Calculated properties

With r2SCAN on HSE06 geometries, we obtain for the F–Mn complex (FN–MnGa) in hexagonal GaN (charge -1, spin 5/2, about C1 symmetry, nucleus: Ga with 4 N at 1.92 to 1.95 Å, 3.24 Å from the atom with the most spin) a ⁶⁹Ga quadrupolar coupling constant CQ of -8.87 MHz and a spin density integrated over the atom's Voronoi cell of 0.009 electrons.